Simulation summary

When CrFe3O6 (space group R3) is calculated with vdW-DF-cx, the net spin moment is 0.74 μ_B/atom.

When hexagonal tungsten mononitride (space group P63/mmc) is calculated with rSCAN (remark: doubtful: it includes the strain energy of another functional's geometry), the formation energy per atom is -0.28 eV per atom. When WN (δ, WC-type, P-6m2) is measured, the formation enthalpy is -24.5 kJ/mol, or -0.127 eV/atom (298 K).